formula  space group  system  functional  remark  formation energy from the elements [eV per atom]  measured
Pd4Cd2Ag3  Immm  -  GGA-PBEsol  -  -0.18  -
In8Te3Se3S2  -  sheet  PET-MAD-S 1.6 (machine-learned potential)  -  -0.59  -
Y$_{6}$As$_{2}$P$_{3}$Bi  No. 5  -  PET-OMAD-S (machine-learned potential)  -  -1.50  -
Cs$_{2}$AuBr$_{7}$  No. 139  -  r2SCAN+D3(BJ)+SOC  doubtful: it includes the strain energy of another functional's geometry  -1.17  -
TaMoS$_{4}$  No. 51  -  PET-OMat-S (machine-learned potential)  doubtful: it includes the strain energy of another functional's geometry  -0.96  -
Ti$_{3}$Ni$_{13}$  No. 187  -  PET-OMat-S (machine-learned potential)  -  -0.34  -
Mg$_{3}$Cd$_{2}$BeS$_{3}$Te$_{3}$  No. 8  -  GGA-PBEsol  -  -0.77  -
TiCoGe  No. 62  -  HSE06 hybrid DFT  -  -0.46  -
Pd$_{3}$Ag$_{2}$Sn  No. 65  -  r2SCAN+SOC  -  -0.29  -
fluorite-type AuIn$_{2}$  -  -  r2SCAN+SOC  -  -0.33  formation enthalpy = -18 kcal/mol (298.15 K)
Fe$_{2}$Co$_{3}$PtNi$_{2}$  No. 65  -  HSE06 hybrid DFT  doubtful: the cell isn't fully relaxed  -0.28  -
BiInSe$_{3}$  No. 62  -  DFT-LDA  doubtful: it includes the strain energy of another functional's geometry  -0.39  -